First-principles data

* Pb$_{3}$EuI$_{8}$ (R$\bar{3}$m): r²SCAN+rVV10 magnetic moment 0.6 μ_B/atom
* LaSBr (P2$_{1}$/c): r²SCAN+rVV10 Br 4p-band center vs. VBM (occupied states) -2.26 eV
* La8NiCu2 (C2/m): r2SCAN spectral width of the indefinite-permittivity range 0.00 eV, average interband ε₂ between 800 and 2500 nm 55
* Ba2AuBi3 (Pmm2): r²SCAN+rVV10 average interband ε₂ between 800 and 2500 nm 18
* Zr$_{2}$SnSb$_{3}$ (P$\bar{4}$m2): r2SCAN heat of formation -0.6 eV/atom
* ScPSe$_{2}$S$_{2}$ (P$\bar{1}$): r²SCAN+rVV10 elastic stiffness C11 87.5 GPa, elastic stiffness C12 9.3 GPa, elastic stiffness C13 12.6 GPa, elastic stiffness C22 69.7 GPa, elastic stiffness C23 10.2 GPa, elastic stiffness C33 26.3 GPa
* K$_{2}$MnI$_{2}$Br$_{4}$ (C2/m): r²SCAN+U+rVV10 N(E$_{F}$) 0.080 per eV per atom
* C$_{16}$H$_{16}$O$_{3}$ (P$\bar{1}$): r²SCAN+rVV10 shifted to the HSE06 gap n$_{∞}$ 1.74, high-frequency dielectric constant 3.01, real part of the complex refractive index at 589 nm 1.78, Δn (long-wavelength limit) 0.174, birefringence at 589 nm 0.200, Abbe number 26